Simulation summary

Formula & Space group & Case & Method & Remark & Result \\
\hline
HfZr$_{2}$CN$_{2}$ & No. 156 & - & rSCAN & - & N(E) within ~0.4 eV of E$_{F}$ 0.276 states/eV per atom \\
TiTaAl$_{2}$ & No. 12 & Zn substitutional on Al (next to 4 Al, 5 Ta and 3 Ti), 1 out of 18 & optB88-vdW & - & N(E) within ~0.4 eV of E$_{F}$ 0.598 states/eV per atom \\
V$_{2}$CoNiSi$_{8}$ & No. 12 & - & MS2 & - & N(E) within ~0.4 eV of E$_{F}$ 0.437 states/eV per atom \\
HfZr$_{2}$Ti$_{3}$N$_{6}$ & No. 1 & neutral vacancy on the Zr sublattice (site 2 of 2), calculated in a cell of 36 atoms & DFT (PBEsol) & - & N(E) within ~0.4 eV of E$_{F}$ 0.335 states/eV per atom \\
Hf$_{2}$CSn MAX phase & - & - & WC & - & N(E) within ~0.4 eV of E$_{F}$ 0.345 states/eV per atom \\
TiNbB4 & P-3m1 & neutral Nb vacancy, 54-atom cell & DFT (LDA) & - & N(E) within ~0.4 eV of E$_{F}$ 0.206 states/eV per atom \\
WZrSeTe3 & P3m1 & - & DFT (PBE) & - & N(E) within ~0.4 eV of E$_{F}$ 0.433 states/eV per atom \\
hexagonal hafnium diboride & - & neutral vacancy on the B sublattice, calculated in a cell of 24 atoms & DFT (r2SCAN) & - & N(E) within ~0.4 eV of E$_{F}$ 0.224 states/eV per atom \\
silver subfluoride (Ag$_{2}$F) & No. 164 & B substitutional on F, 1 out of 9 & DFT (LDA) & - & N(E) within ~0.4 eV of E$_{F}$ 0.183 states/eV per atom \\
bcc Fe & Im-3m & Zn substituting for Fe, 3.12% Zn & DFT (r2SCAN) & - & N(E) within ~0.4 eV of E$_{F}$ 0.733 states/eV per atom; spin polarisation in the vicinity of the Fermi level -61.89 %; net spin magnetization integrated over the cell 81.12 μB; largest atomic spin magnetic moment 2.709 μB \\
ordered W$_{0.75}$Mo$_{0.25}$Si$_{2}$ & No. 71 & - & DFT (r2SCAN) & - & N(E) within ~0.4 eV of E$_{F}$ 0.101 states/eV per atom \\
Ta$_{2}$NbN$_{3}$ & No. 174 & - & DFT (PBE) & - & N(E) within ~0.4 eV of E$_{F}$ 0.124 states/eV per atom; VRH shear modulus G 176.9 GPa; Young's modulus (Voigt–Reuss–Hill average) 442.3 GPa; elastic constant C$_{11}$ 508.4 GPa; elastic constant C$_{12}$ 201.4 GPa; elastic constant C$_{13}$ 152.0 GPa \\
BaSrNb$_{6}$O$_{12}$ & No. 160 & - & AM05 & - & N(E) within ~0.4 eV of E$_{F}$ 0.412 states/eV per atom \\
W$_{2}$MoCrN$_{4}$ & No. 8 & C substitutional on N (next to 3 Cr and 3 W), 1 out of 12 & DFT (r2SCAN) & - & N(E) within ~0.4 eV of E$_{F}$ 0.451 states/eV per atom; spin polarisation in the vicinity of the Fermi level 24.24 %; largest atomic spin magnetic moment 1.967 μB \\
Ga$_{2}$NP & No. 156 & Se substitutional on P, 1 out of 9 & DFT (r2SCAN) & doubtful & N(E) within ~0.4 eV of E$_{F}$ 0.066 states/eV per atom \\
cobalt aluminide (CoAl) & No. 166 & neutral Co antisite on the Al site, calculated in a cell of 32 atoms & DFT (PBEsol) & - & N(E) within ~0.4 eV of E$_{F}$ 0.980 states/eV per atom; spin polarisation in the vicinity of the Fermi level -29.91 %; net spin magnetization integrated over the cell 11.08 μB; largest atomic spin magnetic moment 1.108 μB \\
NbZrCN & No. 156 & - & RPBE & - & N(E) within ~0.4 eV of E$_{F}$ 0.233 states/eV per atom \\
WMoN2 & P63/mmc & Ti substituting for W, 1 in 8 & DFT (PBE) & - & N(E) within ~0.4 eV of E$_{F}$ 0.406 states/eV per atom \\
MoW2Re & Ama2 & - & DFT (PBE) & - & N(E) within ~0.4 eV of E$_{F}$ 0.742 states/eV per atom; alloy formation enthalpy from the Pm$\bar{3}$n parent compounds W$_{3}$Re and Mo$_{3}$Re -5.603 meV/atom \\
CoNiO$_{2}$ & No. 166 & - & DFT (PBEsol) & not the ground state & N(E) within ~0.4 eV of E$_{F}$ 1.132 states/eV per atom; spin polarisation in the vicinity of the Fermi level -46.95 %; largest atomic spin magnetic moment 2.258 μB \\
Ti$_{3}$Co$_{3}$Ge$_{2}$Si & No. 143 & neutral interstitial C, calculated in a cell of 27 atoms & DFT (r2SCAN) & - & N(E) within ~0.4 eV of E$_{F}$ 0.633 states/eV per atom \\
Nb$_{2}$CN & No. 164 & neutral vacancy on the N sublattice, +2% biaxial strain in the (0001) plane, 36-atom supercell & DFT (LDA) & - & N(E) within ~0.4 eV of E$_{F}$ 0.429 states/eV per atom \\
Hf$_{3}$C$_{2}$N & No. 139 & Nb substitutional on Hf (next to 2 C and 4 N), 1 out of 15 & DFT (PBE) & - & N(E) within ~0.4 eV of E$_{F}$ 0.202 states/eV per atom \\
Ga6As2PSb3 & P31m & - & DFT (r2SCAN) & - & N(E) within ~0.4 eV of E$_{F}$ 0.038 states/eV per atom \\